First-principles data

Compound	Symmetry	Functional	Remark	Cell volume per atom [Å³ per atom]
orthorhombic Ti2Co3Ir	Pmn21	hybrid DFT (HSE06)	doubtful: it relaxed to a cell whose proportions differ from the given one's by over 8%	12.3